Calculated properties

bare TiN(100), reaction 4 PC8H18O3* → P2C16H34O5* + PC8H19O3* + PC8H17O3* + H2O* at a full inhibitor layer of octylphosphonic acid (bound by OctPO3H2 → PC8H18O3* + ½ H2; 5.0 per nm²), 1.78 nm² cell | r²SCAN+rVV10 (remark: other bonds change too; the saddle may be that of another motion) | transition-state Bader charge of the reacting Ti atom 1.97 e | transition-state Bader charge of the reacting P atom 3.27 e | transition-state Bader charge of the reacting O atom -1.29 e
bare C54-TiSi2(001), reaction C2H5O* → C2H5* + O* at a full inhibitor layer of ethanol (bound by EtOH → C2H5O* + H*; 5.1 per nm²), 1.57 nm² cell | r²SCAN+rVV10 (remark: other bonds change too; the slab has a lower form) | transition-state Bader charge of the reacting Ti atom 1.46 e | transition-state Bader charge of the reacting C atom 0.02 e | transition-state Bader charge of the reacting O atom -1.37 e